Simulation summary

Compound & Symmetry & System & Theory & Remark & a$_{iso}$(¹⁷O) [MHz] & ¹⁷O dipolar hyperfine coupling T (A∥ = a$_{iso}$ + 2T) [MHz] & Oxygen-17 quadrupole coupling constant (QCC) [MHz] & ∫(ρ↑ − ρ↓) dV over the atom's Voronoi cell [electrons] \\
\hline
α-Al2O3 & R-3c & Ge on Al's site next to Y on Al's site, charge 0, spin 1/2, about C3 symmetry, nucleus: O with 2 Al at 1.83 to 1.85 Å, 1 Ge at 2.12 Å and 1 Y at 2.27 Å, 2.12 Å from the atom with the most spin, mean of 3 alike & PBEsol on HSE06 geometries & this charge is never the stable one & -64.1 & -10.9 & 3.09 & 0.071 \\
monoclinic ZrO$_2$ & - & calcium–vacancy defect pair ($\mathrm{Ca_{Zr}}$–$\mathrm{Vac_{O}}$), charge +1, spin 1/2, on the O site with 3 Zr at a mean 2.09 Å, about C1 symmetry, nucleus: O with 2 Zr at 2.15 to 2.25 Å and 1 Ca at 2.27 Å, with the most spin & DD-PBE0 on HSE06 geometries & this charge is never the stable one & -41.3 & -120 & -14.3 & 0.812 \\